First-principles data

We ran HSE06 on YFeH$_4$ in Cmcm, no. 63 and found that its calculated E$_g$ (direct) is 0.62 eV.

When Pr$_3$SbO$_7$ in Cmcm, no. 63 is calculated with HSE06, the calculated density is 6.76 g/cm³ and the E$_{compound}$ − E$_{competing}$ phases is -58 meV/atom.

We ran r2SCAN on GdCoSi$_2$ in Cmcm, no. 63 and found that its G-modulus is 68 GPa and its E is 173 GPa.

When PdPt4 in I4/m is calculated with r2SCAN (remark: the magnetic order is undecided), the net magnetic moment μ is 0.21 μB/atom.

When MgGa$_2$Te$_4$ in P$\bar{3}$m1, no. 164 is calculated with r2SCAN+rVV10, the E$_{form}$ is -0.55 eV per atom.

We ran r2SCANh on Ba24SnGe7O40 in I-4m2 and found that its calculated band gap is 3.92 eV.

We ran r2SCAN on PrCuS2 in P21/c and found that its G-modulus is 41 GPa and its E is 105 GPa.

When Rb$_3$InSb$_2$ in Ibam, no. 72 is calculated with r2SCAN+rVV10, the calculated density is 4.01 g/cm³, the E$_{compound}$ − E$_{competing}$ phases is -3 meV/atom and the cohesive energy is 2.35 eV per atom.